With PBEsol+DMFT, we obtain for cubic RhBiSe (P2₁3, cubic) (at 10 GPa) a max. long-lived d moment (PM state) of 0.000 μB and a max. instantaneous d moment of 1.148 μB.

Calculations on LiMgPdSn-type VFeCoSi (on the lattice of VFeCoGa) with PBEsol+DMFT yield a max. long-lived d moment (PM state) of 0.741 μB and a max. instantaneous d moment of 1.806 μB.